Co2Ga4Ni5Sb4 (No. 166) | DFT-r2SCAN | bulk modulus 137 GPa
Nb3Al2C2 (P63/mmc) | DFT-r2SCAN | bulk modulus 170 GPa
KNaTh2Mg4P4N2 (P4mm) | r2SCAN+rVV10 | bulk modulus 56 GPa
BiGeISe2 (No. 160) | r2SCAN+D4 | bulk modulus 27 GPa
Ba3Ni2Si6Th3Zn4 (No. 12) | DFT-r2SCAN | bulk modulus 74 GPa
Tl2VO4(AsO4) (Amm2) | r2SCAN+rVV10 | bulk modulus 65 GPa
SbSn4Te2 (No. 166) | DFT-r2SCAN | bulk modulus 38 GPa
Hf3NiS6 (No. 141) | DFT-r2SCAN | bulk modulus 86 GPa
Ac2S7Si2 (No. 14) | DFT-r2SCAN | bulk modulus 52 GPa
Ba8Hf6O19 (No. 123) | DFT-r2SCAN | bulk modulus 120 GPa
Cu3Pt (No. 214) | DFT-r2SCAN | bulk modulus 187 GPa
AlLaMgN4Si (No. 144) | DFT-r2SCAN | bulk modulus 163 GPa
Ca2H6Ru (No. 225) | r2SCAN+rVV10 | bulk modulus 63 GPa
C6Nb5Sc (No. 12) | DFT-r2SCAN | bulk modulus 289 GPa
Ag12Cd5HfSe12Sn5TcTe12 (No. 5) | r2SCAN+rVV10 | bulk modulus 43 GPa
CeMn7Pt24 (No. 221) | DFT-r2SCAN | bulk modulus 219 GPa